At the r2SCAN shifted to the HSE06 gap level, orthorhombic In1 S5 Sr2 Ti1 [Cmc2_1] shows a na(589 nm) of 2.46, a b-axis refractive index at 589 nm of 2.36 and a RI at 589 nm (along c) of 2.34.
According to r2SCAN+rVV10, the 119Sn Mössbauer resonance in monoclinic ordered SnTe0.5S1.5 [C2/m] has a ⟨δ⟩ relative to CaSnO3 or SnO2 of 1.28 mm/s.